DFT results

| Crystal | Symmetry | Method | Remark | ΔHf [eV atom⁻¹] |
|---|---|---|---|---|
| Ir₃CuN | Pm-3m, no. 221 | DFT-PBEsol | - | 0.6 |
| TiAgBr₆ | P-1, no. 2 | TM | doubtful: it includes the strain energy of another functional's geometry | -0.9 |